| compound | symmetry | system | method | minimum Rh–Se interatomic distance in charge state +2 [Å] | Rh displacement from the ideal lattice site, charge state +2 [Å] | minimum Rh–Se interatomic distance in charge state +1 [Å] | Rh displacement from the ideal lattice site, charge state +1 [Å] | minimum Rh–Se interatomic distance in charge state 0 [Å] | Rh displacement from the ideal lattice site, charge state 0 [Å] |
|---|---|---|---|---|---|---|---|---|---|
| ordered Mg0.125Zn0.875Se | F-43m, no. 216 | rhodium-for-zinc substitution (Rh_Zn), atomically ordered alloy, substitution at the 4b Wyckoff site, 4 neighbouring Se atoms, average site–Se distance 2.47 Å | DFT-r2SCAN | 2.42 | 0.00 | 2.44 | 0.05 | 2.53 | 0.02 |